{"compound": "rhombohedral In₂Sb₂S₃Te₃", "space_group": "R3m", "system": "Br on the S site (BrS) (site 3 of 3), 1 in 12", "method": "LDA", "remark": "doubtful: it includes the strain energy of another functional's geometry", "substitutional energy [eV]": -0.26}
{"compound": "orthorhombic Sr₂Cu₃O₅", "space_group": "Cmmm", "system": "N on the O site (NO) (site 2 of 3), 1 in 20", "method": "r²SCAN+D3(BJ)-ATM", "substitutional energy [eV]": 3.71}
{"compound": "Ga8Te4Se3S", "space_group": "P1", "system": "I substituting for Se (site 2 of 3), 1 in 6", "method": "SevenNet-l3i5+D3(BJ) (machine-learned potential)", "substitutional energy [eV]": 0.20}
{"compound": "V₂AlC MAX phase", "system": "Sb on the Al site (Sb(Al)), 1 in 8", "method": "GGA-PBEsol", "substitutional energy [eV]": 0.69}